At the r2SCAN+rVV10 level, CsK2P in Fm-3m, No. 225 shows a ρ of 3.09 g/cm3, an energy above the convex hull of competing phases of 1 meV/atom and a cohesive energy of the solid of 1.90 eV atom⁻¹. According to r2SCAN+rVV10, RbZnSb in C2/m, No. 12 has a ρ of 4.46 g/cm3 and a cohesive energy of the solid of 2.20 eV atom⁻¹.